Computed values

* saddle-point configuration for an inward N hop at the Si-terminated NbSi2(10-12) surface, N coverage 1.0 atoms/nm², between the most stable surface site and the most stable subsurface site up to 2.15 Å deep: rev-vdW-DF2 height of N above the clean surface's top atoms -1.03 Å, distance from N to the nearest Si 1.71 Å, distance from N to the nearest Nb 2.02 Å, Bader charge of N -1.72 e
* gas-phase protolysis MgCp2 + N2H4 → Mg(NH2NH)Cp + CpH: transition-state theory with Eckart tunneling on ωB97M-V//ωB97X-D3(BJ) (remark: this method missed its lab check on rates) log10 of the reaction probability per collision (100 °C, high-pressure limit) -14.4, log10 of the reaction probability per collision (200 °C, high-pressure limit) -12.2, log10 of the reaction probability per collision (300 °C, high-pressure limit) -10.8, log10 of the reaction probability per collision (400 °C, high-pressure limit) -9.8
* wurtzite GaN [P6_3mc], vacancy-tin pair (V(Ga)–Sn(Ga)), charge 0, spin 1, about Cs symmetry, nucleus: Ga with 4 N at 1.88 to 1.97 Å, 3.86 Å from the atom with the most spin: DD-PBE0 on HSE06 geometries quadrupole coupling eQVzz/h of ⁶⁹Ga -22.0 MHz, net spin on the atom (in its Voronoi cell) -0.002 electrons
* MgO [Fm-3m], palladium on the magnesium site (Pd(Mg)), charge +1, spin 1/2, about D4h symmetry, nucleus: Pd with 6 O at 2.05 to 2.21 Å, part of the defect and with the most spin: r2SCAN on HSE06 geometries (remark: transition-metal guests' couplings missed their lab check; the orbital term is left out, and may be large) axial ¹⁰⁵Pd hyperfine coupling b (A∥ = a + 2b) -34.1 MHz
* gas-phase dissociative electron attachment e⁻ + Pt(MeCp)Me → Pt(MeCp) + CH3⁻: CCSD(T)//ωB97X-D3(BJ) (remark: not checked against measurements; a ground state's spin is unsure) thermochemical threshold energy at 0 K 2.88 eV
* beta-N4Si3 [P6_3/m], hydrogen-titanium pair (H(i)–Ti(Si)), spin-polarized, total moment 0 μB at charge state +1 and 1 μB at charge state 0, not the lowest-energy structure but a metastable one at charge state 0: HISS mass-weighted displacement ΔQ between the charge states (+1/0) 1.06 amu^½ Å, largest displacement of an atom between the charge states (+1/0) 0.11 Å
* gaseous ZnCl(OH), name: chloro(hydroxo)zinc: binary-encounter-Bethe (BEB) theory on Hartree-Fock orbitals with an ωB97M-V threshold (remark: not checked against measurements) electron-impact ionization rate coefficient (Maxwellian electrons, kT = 2 eV) 1e-16 m³/s, electron-impact ionization rate coefficient (Maxwellian electrons, kT = 3 eV) 1.1e-15 m³/s, electron-impact ionization rate coefficient (Maxwellian electrons, kT = 5 eV) 8.1e-15 m³/s
* monoclinic O2Zr, yttrium on the zirconium site (Y(Zr)), spin-polarized, total moment 2 μB at charge state +1 and 1 μB at charge state 0, not the lowest-energy structure but a metastable one at charge state +1: HISS (remark: the same atoms are lower as another defect; the host also self-traps holes; such values missed their lab check) vertical photoionization energy (hole release from charge +1) 2.18 eV
* H at the Σ3 (112)[1-10] symmetric tilt grain boundary in fcc Ir, 1.38 solute atoms per nm²: r2SCAN (remark: this method missed its lab check) segregation energy from its most stable site in bulk Ir (negative if bound) (most stable site) -0.71 eV
* B-Nb2O5 [C2/c], Cd on Nb's site, with the pure elements as reservoirs: r2SCAN with HSE06 band edges (remark: not checked against measurements) formation energy with Fermi level in mid gap 8.76 eV, most stable charge with Fermi level in mid gap -3 e
* amorphous indium gallium zinc oxide with an atomic ratio of In:Ga:Zn = 1:4:1, In atom (bonded to 5 O at 2.01 to 2.46 Å), no defects, quench #5: HSE06 on r2SCAN geometries (remark: such values missed their lab check, which had only other elements; a learned potential made the glass) quadrupole coupling C_Q of ¹¹⁵In 411 MHz
* aqueous H2O2–F⁻ oxidation of the Si–Si bond of SiH2(OH)–SiH3 as a molecular model of silicon, 3 extra waters included explicitly, relative to the preassociated etchant at 1 M, multistep oxidation path: LC-ωPBE-D3(BJ)/SMD//B3LYP-D4 (remark: this method missed its lab check) Gibbs energy barrier at 25 °C (largest rise from the reactants or any minimum reached first) 80.5 kJ/mol, log10 of the Eyring rate per bond in s⁻¹ (25 °C, 1 mol/L of preassociated etchant) -1.3
* aqueous Si–N hydrolysis of the Si(NH2)2(OH)-NHSiH3 cluster model of SiN_x with water as the attacking species, 4 additional explicit water molecules, pure water, associative mechanism: PBE0-D3(BJ)/SMD//B3LYP-D4 (remark: this method missed its lab check; ωB97M-V's Si-N barriers are far below those from measured etch rates) Gibbs energy barrier at 25 °C (largest rise from the reactants or any minimum reached first) 54.5 kJ/mol, log10 of the Eyring rate per bond in s⁻¹ (25 °C, in pure water) 3.3
* second transition state in the aqueous oxidation of the Ge-Si bond of Ge(OH)3-SiH3 (a cluster model of SiGe) by H2O2 with F⁻, 3 further explicit waters, etchant at 1 mol/L, its parts already together, multistep oxidation; at this point: Ge-Si breaks: B3LYP-D4/C-PCM Ge-Si distance (bond to the leaving group) 2.553 Å, magnitude of the imaginary frequency 214 cm-1
* amorphous In-Ga-Zn oxide (In:Ga:Zn = 3:2:1), O atom (bonded to 1 In, 1 Ga and 1 Zn at 1.85 to 2.08 Å), defect-free, quenched sample 7: r2SCAN (remark: such values missed their lab check; a learned potential made the glass) quadrupole coupling C_Q of ¹⁷O 5.83 MHz, field-gradient asymmetry η 0.16
* Hf(NH3)Br* → HfBr* + NH3* on Hf/N-terminated HfN(100): harmonic transition-state theory on RPBE//rev-vdW-DF2 log10 of the forward rate constant in s⁻¹ (200 °C) 2.6, log10 of the forward rate constant in s⁻¹ (300 °C) 4.3, log10 of the forward rate constant in s⁻¹ (400 °C) 5.5, log10 of the backward rate constant in s⁻¹ (300 °C, per site at unit coverages) 7.0
* diamond cubic Si, sulfur-platinum pair (S(Si)–Pt(Si)), charge state -1, total spin 1/2, point group approx. Cs: HSE06 (remark: this charge is never the stable one) net spin on all the Pt atoms 0.24 electrons, net spin on all the S atoms 0.02 electrons, net spin on all the Si atoms 0.74 electrons
* otherwise adsorbate-free InN(10-10) surface, reaction NH3(g) + Cl* → NH2* + HCl(g) (exchange with a surface group; the molecule's H atom bonds to the surface group's Cl atom, and the rest of the molecule stays on the surface) at a surface In atom, H on an adjacent N, 1.61 nm² surface cell: r2SCAN+rVV10 (remark: not checked against measurements) adsorption energy before reaction (negative if bound) -1.72 eV, reaction energy (from the separated reactants to the separated products) 0.98 eV
* C [Fd-3m], gallium at a substitutional site (Ga(C)), charge 0, spin 1/2, about C3v symmetry, nucleus: Ga with 4 C at 1.78 to 1.86 Å, part of the defect, 1.86 Å from the atom with the most spin: HSE06 (remark: the isotropic part lacks core polarization) isotropic ⁶⁹Ga hyperfine coupling a -155 MHz, axial ⁶⁹Ga hyperfine coupling b (A∥ = a + 2b) 77.4 MHz
* single Rh adatom at a type-A step edge (square microfacet) of Hf(0001): transition-state theory on r2SCAN+rVV10 with PBEsol's prefactor (remark: this method missed its lab check on barriers; the slab's magnetism may be an artefact) rate per path of descending the step by a hop (25 °C) 0.0016 s⁻¹, rate per path of descending the step by a hop (100 °C) 1.8 s⁻¹, rate per path of descending the step by a hop (250 °C) 5600 s⁻¹, rate per path of descending the step by a hop (400 °C) 480000 s⁻¹
* freestanding ZrO2 membrane with (100) faces and 6 cation layers, derived from the polar oIII polymorph (Pca2_1), polar along c, 1×2 lateral cell, bare faces, 2 Nd for Zr with 1 O vacancy per 51 Å², dopants in the innermost layers: r2SCAN+rVV10 (remark: not checked against measurements; the doped film is only metastable) mean change on doping in the bond vectors of cation layer 1 (counted from the surface, mean of both faces) 0.12 Å, mean change on doping in the bond vectors of cation layer 2 (counted from the surface, mean of both faces) 0.29 Å, mean change on doping in the bond vectors of cation layer 3 (counted from the surface, mean of both faces) 0.34 Å
* Si₂Ge≡Ge• centre near the SiO2/relaxed Si0.75Ge0.25(001) interface, 1.4 Å into the Si0.75Ge0.25 from interface 1, total charge 0, reaction: Ge• + H2O → Ge-OH + H: r2SCAN (remark: one path at one site in one model; the released atom ends up bonded, not free; more than one step, with one saddle converged; not checked against measurements) energy of the transition state relative to the neutral dangling bond alone and H2O in the gas 1.72 eV
* C adatom overlayer on Rh(100), periodic surface cell of 1.16 square nanometres: rev-vdW-DF2 (remark: the surface itself rearranges; the thin slab's top layer has slid) mean formation energy per adsorbate (13.8 per nm², against CH4(g) and H2(g)) 1.41 eV, mean formation energy per adsorbate (17.2 per nm², against CH4(g) and H2(g)) 1.56 eV
* 2H-S2W, vacancy-tantalum pair (V(W)–Ta(W)), 2H polytype, at the measured lattice, charge -1, atom: W with 6 S at 2.40 to 2.41 Å, 3.2 Å from the defect: r2SCAN Bader charge of W (ground state) 1.33 e, change in the Bader charge of W (from the perfect crystal) -0.03 e